Simulation summary

monoclinic ZrCu6Ga6 (C2/m), neutral Ga-on-Cu antisite defect (Ga_Cu) (site 1 of 2), supercell size: 26 atoms / DFT (r2SCAN) / density of states within about 0.4 eV of the Fermi level: 0.224 states/eV per atom
tetragonal Pt6ZnSb (P4/mmm), neutral C at an interstitial site (C_i), supercell size: 32 atoms / SOGGA / density of states within about 0.4 eV of the Fermi level: 0.422 states/eV per atom
delafossite PdCoO2 (R-3m), Rh at the Pd position (Rh_Pd), 14.3% Rh doping / HISS / density of states within about 0.4 eV of the Fermi level: 0.072 states/eV per atom
tetragonal SrMg6Ga2 (P4/mmm), Al at the Mg position (Al_Mg) (site 1 of 3), 1 in every 24 substituted / PBEsol+D3(BJ) / density of states within about 0.4 eV of the Fermi level: 0.400 states/eV per atom
cubic HfZr3CN3 (Pm-3m), neutral N-on-C antisite defect (N_C), supercell size: 32 atoms / DFT-PBEsol / density of states within about 0.4 eV of the Fermi level: 0.306 states/eV per atom
tetragonal Ba2GaBi5 (I4mm) / DFT (r2SCAN) / density of states within about 0.4 eV of the Fermi level: 0.508 states/eV per atom
cubic Li3SrNb4O12 (Im-3), P at the O position (P_O), 1 in every 24 substituted / DFT-PBEsol / density of states within about 0.4 eV of the Fermi level: 0.106 states/eV per atom
tetragonal Mg4LaGa3 (P4/mmm) / DFT (LDA) / density of states within about 0.4 eV of the Fermi level: 0.362 states/eV per atom
hexagonal Hf2NbB6 (P6/mmm) / rSCAN / density of states within about 0.4 eV of the Fermi level: 0.207 states/eV per atom
tetragonal BaYB12 (P4/mmm) / hybrid DFT (HSE06) / density of states within about 0.4 eV of the Fermi level: 0.061 states/eV per atom
monoclinic Hf5Nb3CN7 (Pm), neutral vacant Nb site (Va_Nb) (site 2 of 3), supercell size: 32 atoms / DFT (LDA) / density of states within about 0.4 eV of the Fermi level: 0.280 states/eV per atom
cubic SrYAl4 (F-43m) / HISS / density of states within about 0.4 eV of the Fermi level: 0.419 states/eV per atom
Ca2AgIn8 (P4/mmm) / DFT-PBEsol / density of states within about 0.4 eV of the Fermi level: 0.435 states/eV per atom
orthorhombic SrCaGaSi (Amm2), W at the Ca position (W_Ca), 1 in every 7 substituted / r2SCAN+SOC / density of states within about 0.4 eV of the Fermi level: 0.474 states/eV per atom
SrZn3 (C2/m), Al substituting for Zn (site 3 of 3), 1 in 27 / hybrid DFT (HSE06) / density of states within about 0.4 eV of the Fermi level: 0.417 states/eV per atom
tetragonal Sc2Rh4Cu2B (I4/mmm), Al at the B position (Al_B), 1 in every 4 substituted / DFT-PBEsol / density of states within about 0.4 eV of the Fermi level: 0.392 states/eV per atom
orthorhombic SrY3In2 (Pmc2_1) / DFT (r2SCAN) / density of states within about 0.4 eV of the Fermi level: 0.774 states/eV per atom
tetragonal Ba2Mg4InGa3 (P-4m2), Li at the Mg position (Li_Mg) (site 2 of 3), 1 in every 16 substituted / hybrid DFT (HSE06) / density of states within about 0.4 eV of the Fermi level: 0.538 states/eV per atom
L12 NbRu3, Re at the Nb position (Re_Nb), 1 in every 8 substituted / hybrid DFT (HSE06) / density of states within about 0.4 eV of the Fermi level: 0.800 states/eV per atom
tetragonal Sr2CoPtN (P4/mmm), neutral vacant Sr site (Va_Sr), supercell size: 30 atoms / DFT-PBEsol / density of states within about 0.4 eV of the Fermi level: 0.556 states/eV per atom
orthorhombic TiV5CrMo (Immm) / DFT (LDA) / density of states within about 0.4 eV of the Fermi level: 1.480 states/eV per atom
NiIn2Te4 (I-4) / EV93 / density of states within about 0.4 eV of the Fermi level: 0.787 states/eV per atom
tetragonal Y4FeZn3 (P4/mmm), Mg at the Zn position (Mg_Zn) (14-fold site), 1 in every 12 substituted / DFT (r2SCAN) (remark: doubtful) / density of states within about 0.4 eV of the Fermi level: 0.830 states/eV per atom / net spin moment of the cell: 6.571 μB / largest spin moment on one atom: 3.013 μB
monoclinic IrAgBi2O8 (P2/m) / OFR2 / density of states within about 0.4 eV of the Fermi level: 0.458 states/eV per atom